Calculated properties

When a (001)-cut slab of ZrSc$_{2}$Mg$_{2}$ (ca. 11 Å thick, in the ordered crystal's own setting, outermost Mg sites occupied by Hg) is calculated with MVS, the N(E) within ~0.2 eV of E$_{F}$ is 0.981 states/eV per atom.

When the (110) PdFe$_{4}$Hf$_{5}$ surface (#123) (8.7 Å thick) is calculated with SG4, the N(E) within ~0.2 eV of E$_{F}$ is 0.904 states/eV per atom.

We ran r2SCAN+rVV10 on the (10-10) surface of Sr2RuGa3 (P63/mmc) (5.0 Å film) and found that its N(E) within ~0.2 eV of E$_{F}$ is 0.714 states/eV per atom.

We ran HSE06 on Ga$_{2}$Pd$_{4}$ScMg (#166) and found that its N(E) within ~0.2 eV of E$_{F}$ is 0.319 states/eV per atom.

We ran LDA on the (110) surface of Ti3GeC (Cmcm) (12.1 Å film) and found that its N(E) within ~0.2 eV of E$_{F}$ is 0.828 states/eV per atom.

We ran PBEsol on the (001) Pt$_{3}$NbTi$_{2}$ surface (#74) (17.7 Å thick) and found that its N(E) within ~0.2 eV of E$_{F}$ is 0.980 states/eV per atom and its max. atomic spin moment m$_{s}$ is 0.016 Bohr magnetons.

When Bi$_{2}$RhY (#12) is calculated with PBEsol, the N(E) within ~0.2 eV of E$_{F}$ is 0.716 states/eV per atom, the G$_{H}$ is 20.85 GPa, the E$_{VRH}$ is 57.15 GPa, the Hill-averaged Poisson ratio is 0.370, the longitudinal acoustic velocity (polycrystalline average) is 3.098 km s⁻¹ and the shear sound speed (polycrystalline) is 1.406 km s⁻¹.

We ran PBEsol on the (100) In$_{3}$Ru surface (#62) (10.9 Å thick) and found that its N(E) within ~0.2 eV of E$_{F}$ is 0.556 states/eV per atom.

When an ultrathin sheet of TaSeTe (#156) (2 layers thick) is calculated with r2SCAN+SOC, the N(E) within ~0.2 eV of E$_{F}$ is 0.643 states/eV per atom.

When a (100)-cut slab of NiCoIr$_{2}$ (ca. 7 Å thick, outermost cobalt exchanged for iron) is calculated with PBEsol (remark: doubtful: the run may have ended in a false, metastable or unconverged electronic or spin state), the N(E) within ~0.2 eV of E$_{F}$ is 1.442 states/eV per atom and the degree of spin polarisation around E$_{F}$ is -17.97 %.

We ran BLYP on the (110) RhIrFeSc surface (#216) (4.4 Å thick) and found that its N(E) within ~0.2 eV of E$_{F}$ is 1.003 states/eV per atom, its degree of spin polarisation around E$_{F}$ is -7.28 % and its max. atomic spin moment m$_{s}$ is 2.848 Bohr magnetons.

When the (11$\bar{2}$0) Al$_{6}$Cu$_{3}$Rh surface (#156) (4.1 Å thick) is calculated with r²SCAN, the N(E) within ~0.2 eV of E$_{F}$ is 0.464 states/eV per atom.

When Ga$_{4}$CoRu$_{2}$Sc (#166) is calculated with HSE06, the N(E) within ~0.2 eV of E$_{F}$ is 0.234 states/eV per atom.

When a (110)-cut slab of Al$_{2}$InNi$_{3}$ (roughly 8 angstroms thick, using the ordered phase's crystallographic axes) is calculated with PBEsol, the N(E) within ~0.2 eV of E$_{F}$ is 0.491 states/eV per atom.

When Ga$_{3}$InN$_{2}$As$_{2}$ (#8) is calculated with r²SCAN, the N(E) within ~0.2 eV of E$_{F}$ is 0.159 states/eV per atom.

We ran PBEsol on the (110) Pd$_{4}$RhY$_{5}$ surface (#123) (9.8 Å thick) and found that its N(E) within ~0.2 eV of E$_{F}$ is 0.625 states/eV per atom.

When the (001) surface of CaNi4Ge6 (I-42m) (8.7 Å film) is calculated with HSE06, the N(E) within ~0.2 eV of E$_{F}$ is 0.287 states/eV per atom.

When the (10$\bar{1}$0) In$_{5}$NiY$_{3}$ surface (#189) (19.1 Å thick) is calculated with vdW-DF-cx, the N(E) within ~0.2 eV of E$_{F}$ is 0.503 states/eV per atom.

When the (100) surface of Ni2SeTe2 (P-1) (10.9 Å film) is calculated with BLYP, the N(E) within ~0.2 eV of E$_{F}$ is 0.626 states/eV per atom.

When AgAl (P4/nmm) is calculated with TASK, the N(E) within ~0.2 eV of E$_{F}$ is 0.319 states/eV per atom.

We ran HSE06 on V3Cu (Cmmm) and found that its N(E) within ~0.2 eV of E$_{F}$ is 0.654 states/eV per atom and its average Fermi velocity is 4.532 10⁵ m/s.

When the (110) Ag$_{2}$PtBa$_{4}$ surface (#12) (9.0 Å thick) is calculated with optB88-vdW, the N(E) within ~0.2 eV of E$_{F}$ is 0.720 states/eV per atom.

We ran HSE06 on Zn$_{2}$Rh$_{3}$Sb (#164) and found that its N(E) within ~0.2 eV of E$_{F}$ is 0.333 states/eV per atom.

When a (10$\bar{1}$0)-cut slab of Au$_{2}$MgCa (roughly 9 angstroms thick, using the ordered phase's crystallographic axes) is calculated with r²SCAN, the N(E) within ~0.2 eV of E$_{F}$ is 0.392 states/eV per atom.

We ran r²SCAN on the (010) surface of Mn2Fe2Co (Fmmm) (3.9 Å film) and found that its N(E) within ~0.2 eV of E$_{F}$ is 0.919 states/eV per atom, its degree of spin polarisation around E$_{F}$ is -63.33 % and its max. atomic spin moment m$_{s}$ is 3.905 Bohr magnetons.

We ran r2SCAN+SOC on the (001) InAg$_{2}$ surface (#63) (4.8 Å thick) (remark: doubtful) and found that its N(E) within ~0.2 eV of E$_{F}$ is 0.449 states/eV per atom.

When a (101)-cut slab of Pd$_{3}$ScCa$_{2}$ (ca. 10 Å thick, in the ordered crystal's own setting, outermost Ca sites occupied by Li) is calculated with HSE06, the N(E) within ~0.2 eV of E$_{F}$ is 0.399 states/eV per atom.

We ran r²SCAN on Sr2Au2Bi (Cmmm) and found that its N(E) within ~0.2 eV of E$_{F}$ is 0.258 states/eV per atom.

We ran r²SCAN on the (101) Sn$_{2}$Ir$_{2}$Ba surface (#139) (12.5 Å thick) and found that its N(E) within ~0.2 eV of E$_{F}$ is 0.448 states/eV per atom.

When the (11$\bar{2}$0) Mo$_{2}$VC$_{2}$ surface (#166) (5.9 Å thick) is calculated with PBEsol, the N(E) within ~0.2 eV of E$_{F}$ is 0.886 states/eV per atom.

We ran PBEsol on the (100) PdRhFe surface (#129) (5.4 Å thick) and found that its N(E) within ~0.2 eV of E$_{F}$ is 1.193 states/eV per atom, its degree of spin polarisation around E$_{F}$ is -10.55 % and its max. atomic spin moment m$_{s}$ is 3.041 Bohr magnetons.

When the (100) Ga$_{2}$PdIrLa surface (#129) (4.3 Å thick) is calculated with PBEsol (remark: doubtful), the N(E) within ~0.2 eV of E$_{F}$ is 0.490 states/eV per atom.